First-principles data

When a substitutional Mn impurity at the Au site in BaLaAuTe3 in Cmcm (1 in 6) is calculated with r2SCAN meta-GGA (remark: doubtful: the moment doesn't fit the electron count, so bands are partly filled on this k-mesh), the net spin moment of the cell is 4.994 μB and the largest spin moment on one atom is 4.367 μB. We ran r2SCAN meta-GGA on Cs2RhF4Cl2 in I4/mmm and found that its calculated widest gap near the Fermi level is 1.413 eV and its calculated gap between filled and empty levels is 0.490 eV. We ran HSE06 hybrid DFT on Cs3YF6 in P-1 and found that its calculated widest gap near the Fermi level is 8.049 eV and its calculated gap between filled and empty levels is 8.049 eV. We ran HSEsol on the (100) face of sodium zinc arsenate (NaZnAsO4) in I-4 (12.8 Å film) and found that its calculated smallest direct gap is 4.325 eV.